First-principles data

formula & space group & functional & G-modulus [GPa] & modulus of elasticity [GPa] \\
\hline
orthorhombic MgBeB6 & Imma & r2SCAN+rVV10 & 97 & 241 \\